Calculated properties

crystal & functional & remark & result \\
\hline
Zn0.3125Mg0.6875S/ZnS heterojunction, pseudomorphic on Zn0.25Mg0.75S(110) & HSE06 with spin–orbit coupling & - & electron barrier from the first layer into the second -0.424 eV; hole barrier from the first layer into the second -0.711 eV; computed first layer's gap 4.012 eV; computed second layer's gap 2.877 eV \\
In0.9375Al0.0625As0.625P0.375/InP heterojunction, pseudomorphic on InP(001) & HSE06 with spin–orbit coupling & - & electron barrier from the first layer into the second 0.209 eV; hole barrier from the first layer into the second 0.340 eV; computed first layer's gap 0.835 eV; computed second layer's gap 1.384 eV \\
GaAs0.3125P0.6875/In0.125Ga0.875P heterojunction, pseudomorphic on GaP(001) & HSE06 with spin–orbit coupling & - & electron barrier from the first layer into the second -0.024 eV; hole barrier from the first layer into the second 0.191 eV; computed first layer's gap 1.939 eV; computed second layer's gap 2.106 eV \\
LaSc0.25In0.75O3/BaSn0.5Ge0.5O3 heterojunction, pseudomorphic on LaSc0.25In0.75O3(001) & a dielectric-dependent hybrid with spin–orbit coupling & this method failed a lab check: barrier for electrons & electron barrier from the first layer into the second -4.023 eV \\
In0.5Ga0.5As0.0625Sb0.9375/In0.5625Al0.375Ga0.0625As heterojunction, pseudomorphic on GaSb(001) & HSE06 with spin–orbit coupling & - & electron barrier from the first layer into the second -0.249 eV; hole barrier from the first layer into the second 0.738 eV; computed first layer's gap 0.277 eV; computed second layer's gap 0.766 eV \\
In0.125Al0.875N/In0.25Al0.625Ga0.125N heterojunction, pseudomorphic on GaN(0001) & HSE06 with spin–orbit coupling & - & electron barrier from the first layer into the second -0.675 eV; computed first layer's gap 4.338 eV; computed second layer's gap 3.343 eV \\
Al0.625Ga0.375As0.6875P0.3125/Al0.8125Ga0.1875As on GaAs(001) & HSE06 with spin–orbit coupling & - & electron barrier from the first layer into the second 0.057 eV; hole barrier from the first layer into the second 0.008 eV; computed first layer's gap 1.903 eV; computed second layer's gap 1.967 eV \\
CdS/Zn0.875Cd0.125S0.5Te0.5 heterojunction, pseudomorphic on InP(001) & HSE06 with spin–orbit coupling & - & electron barrier from the first layer into the second 0.907 eV; hole barrier from the first layer into the second -1.037 eV; computed first layer's gap 2.092 eV; computed second layer's gap 1.962 eV \\
CdTe/Zn0.3125Cd0.125Mg0.5625Te heterojunction, pseudomorphic on CdTe(001) & HSE06 with spin–orbit coupling & - & electron barrier from the first layer into the second 0.632 eV; hole barrier from the first layer into the second 0.286 eV; computed first layer's gap 1.266 eV; computed second layer's gap 2.185 eV \\
Hg0.1875Zn0.8125Se/ZnSe heterojunction, pseudomorphic on GaAs(001) & HSE06 with spin–orbit coupling & - & electron barrier from the first layer into the second 0.482 eV; hole barrier from the first layer into the second 0.177 eV; computed first layer's gap 1.659 eV; computed second layer's gap 2.318 eV \\
ZnS0.5Te0.5/AlAs0.0625P0.75Sb0.1875 on Ge(110) & HSE06 with spin–orbit coupling & this method failed a lab check: barrier for electrons & electron barrier from the first layer into the second -0.434 eV \\
SrSnO3/La0.5Y0.5Sc0.75Lu0.25O3 heterojunction, pseudomorphic on PrScO3(001) & a dielectric-dependent hybrid with spin–orbit coupling & this method failed a lab check: barrier for electrons & electron barrier from the first layer into the second 2.720 eV \\
MgS0.1875Se0.8125/Zn0.6875Cd0.3125S0.375Te0.625 heterojunction, pseudomorphic on InP(001) & HSE06 with spin–orbit coupling & - & electron barrier from the first layer into the second -0.414 eV; hole barrier from the first layer into the second -1.696 eV; computed first layer's gap 3.606 eV; computed second layer's gap 1.496 eV \\
BaSn0.75Ti0.25O3/KTaO3 heterojunction, pseudomorphic on BaSn0.75Ti0.25O3(001) & a dielectric-dependent hybrid with spin–orbit coupling & this method failed a lab check: barrier for electrons & electron barrier from the first layer into the second -0.305 eV \\
BiAl0.25Sc0.75O3/K0.5Na0.5NbO3 heterojunction, pseudomorphic on PrScO3(001) & a dielectric-dependent hybrid with spin–orbit coupling & this method failed a lab check: barrier for electrons & electron barrier from the first layer into the second -0.811 eV \\
β-Al1.25In0.5Ga0.25O3/β-Al0.75In0.5Ga0.75O3 on β-Al1.25In0.5Ga0.25O3(−201) & a dielectric-dependent hybrid with spin–orbit coupling & - & electron barrier from the first layer into the second -0.405 eV; computed first layer's gap 5.589 eV; computed second layer's gap 4.985 eV \\